Simulation summary

## orthorhombic CuFe₂S₃ (0 1 0) surface [No. 62], 9.6 Å film
HSE06 hybrid DFT results
remark: doubtful: it includes the strain energy of another functional's geometry
surface energy: 0.1 J/m2

## tetragonal AgAlMg₂Se₄ (1 0 0) surface [No. 121], 8.9 Å film
MACE-MPA-0 (machine-learned potential) results
surface energy: 0.7 J/m2

## monoclinic SrV₂O₆ (strontium metavanadate) [No. 12], (0 1 0) face, 7.3 Å film
HISS+SOC results
remark: doubtful: it includes the strain energy of another functional's geometry
surface energy: 0.6 J/m2

## rhombohedral Br₃InSn (112̄0) surface [No. 161], 11.9 Å film
PET-OMAD-S (machine-learned potential) results
remark: doubtful: the cells may differ in a second way, such as a distortion that only some of them made, so their differences needn't come from the stated change
surface energy: 0.1 J/m2

## orthorhombic AuY (1 0 0) surface [No. 63], 7.4 Å film
r2SCAN meta-GGA results
surface energy: 1.2 J/m2

## tetragonal AlCuPd₂ (1 0 0) surface [No. 139], 10.0 Å film
PET-MAD-S 1.6 (machine-learned potential) results
surface energy: 1.7 J/m2

## MgRh3In2 [Cmmm], (010) surface, 6.7 Å film
DFT-LDA results
remark: doubtful: it includes the strain energy of another functional's geometry
surface energy: 1.8 J/m2

## trigonal Cd₂MgSSe₂ (112̄0) surface [No. 156], 9.7 Å film
HISS+SOC results
remark: doubtful: it includes the strain energy of another functional's geometry
surface energy: 0.7 J/m2

## Ga6SbAs5 [P31m], (10-10) surface, 6.1 Å film
DFT (PBEsol) results
surface energy: 0.6 J/m2

## Sc2Ge [P4/nmm], (100) surface, 10.1 Å film
DFT-LDA results
remark: doubtful: it includes the strain energy of another functional's geometry
surface energy: 1.5 J/m2

## rhombohedral C₂Zr₃ (112̄0) surface [No. 166], 9.9 Å film
DFT (PBEsol) results
surface energy: 2.8 J/m2

## monoclinic AuLaS₂ (0 1 0) surface [No. 12], 11.5 Å film
PBEsol+D3(BJ) results
remark: doubtful: it includes the strain energy of another functional's geometry
surface energy: 0.8 J/m2

## tetragonal GaMgPd₂Sr (1 0 0) surface [No. 119], 8.4 Å film
DFT-LDA results
remark: doubtful: it includes the strain energy of another functional's geometry
surface energy: 1.1 J/m2

## tetragonal AgCa₂ (1 0 0) surface [No. 139], 7.3 Å film
HSE06 hybrid DFT results
remark: doubtful: it includes the strain energy of another functional's geometry
surface energy: 0.7 J/m2

## trigonal ordered In₀.₅Al₀.₅As₀.₂₅Sb₀.₇₅ (112̄0) surface [No. 156], 8.8 Å film
HSE06 hybrid DFT results
remark: doubtful: it includes the strain energy of another functional's geometry
surface energy: 0.4 J/m2

## tetragonal PTeU (1 0 0) surface [No. 139], 4.0 Å film
rVV10 results
remark: doubtful: it includes the strain energy of another functional's geometry
surface energy: 0.9 J/m2

## Mg3MnO4 [I4/mmm], (100) surface, 10.6 Å film
SevenNet-0 (machine-learned potential) results
remark: not the ground state
surface energy: 0.7 J/m2

## hR24-WB3 [R-3m], (10-10) surface, 7.5 Å film
DFT (PBEsol) results
surface energy: 3.9 J/m2

## tetragonal Fe₂B (diiron boride) [No. 140], (1 0 0) face, 5.0 Å film
r2SCAN meta-GGA results
remark: doubtful
surface energy: 3.3 J/m2

## MnPdAl2 [P4/mmm], (110) surface, 6.0 Å film
DFT (PBEsol) results
surface energy: 1.9 J/m2

## hexagonal Al₃CoNb₂ (101̄0) surface [No. 194], 13.3 Å film
SevenNet-l3i5 (machine-learned potential) results
surface energy: 1.7 J/m2

## rhombohedral HfLa₂MgO₆ (112̄0) surface [No. 148], 11.4 Å film
MS2 results
remark: doubtful: it includes the strain energy of another functional's geometry
surface energy: 1.1 J/m2

## La3Pd2CuAl3 [P-62m], (10-10) surface, 6.3 Å film
r2SCAN meta-GGA results
surface energy: 1.1 J/m2

## TlF [Pmmn], (010) surface, 17.8 Å film
HSE06 hybrid DFT results
surface energy: 0.1 J/m2

## tetragonal MgNiTi (1 0 0) surface [No. 129], 4.5 Å film
EAM (force field) results
surface energy: 1.1 J/m2

## HfNb2Ge [Cmcm], (001) surface, 6.1 Å film
DFT (PBEsol) results
surface energy: 2.5 J/m2

## tetragonal Ba₅MgSr₄ (1 1 0) surface [No. 123], 12.3 Å film
HSE06 hybrid DFT results
remark: doubtful: it includes the strain energy of another functional's geometry
surface energy: 0.3 J/m2

## TaW2Mo8 [C2/m], (110) surface, 12.4 Å film
r²SCAN+SOC results
remark: doubtful: it includes the strain energy of another functional's geometry
surface energy: 3.4 J/m2

## cubic Hf₂RhRu (1 1 0) surface [No. 225], 4.6 Å film
HSE06 hybrid DFT results
remark: doubtful: it includes the strain energy of another functional's geometry
surface energy: 1.9 J/m2

## monoclinic ordered Cd₀.₂Hg₀.₄Zn₀.₄Te (1 0 0) surface [No. 5], 20.0 Å film
PET-OMAD-S (machine-learned potential) results
surface energy: 0.4 J/m2

## orthorhombic CoIr₃ (1 0 0) surface [No. 44], 6.7 Å film
HSE06 hybrid DFT results
remark: doubtful: it includes the strain energy of another functional's geometry
surface energy: 3.0 J/m2

## tetragonal Au₄InSb₂Sn (1 0 0) surface [No. 139], 14.1 Å film
r2SCAN meta-GGA results
surface energy: 0.5 J/m2